CoGe4Ni6PdSi4 [Cm]
functional: DFT (LDA)
remark: doubtful: it includes the strain energy of another functional's geometry
energy of mixing from PdNi3Ge2Si2 and CoNi3Ge2Si2 in the Pm structure: 3.572 meV/atom